First-principles data

Ta₄ThO₁₂ [I4/mmm, #139] by r2SCAN meta-GGA → energy above the convex hull 57 meV per atom, crystal binding energy relative to isolated atoms 7.47 eV/atom, density 7.96 g/cc, formation enthalpy with spin-orbit coupling -3.235 eV/atom